DFT results

Q: What does r²SCAN+rVV10 give for a substrate-free Hf0.5Zr0.5O2 film 6 cation layers thick, cut parallel to the (101) plane of the tetragonal P42/nmc crystal (indices defined for lattice constants 3.6, 3.6, 5.2 Å, hafnium and zirconium occupying alternate planes, nothing adsorbed) (remark: not checked against measurements)?
A: The surface stress along the cell's 7.16 Å edge (positive if tensile) is 5.71 N/m, the surface stress perpendicular to the cell's 7.16 Å edge (positive if tensile) is 4.86 N/m and the magnitude of the shear surface stress along the cell's 7.16 Å edge is 0.04 N/m.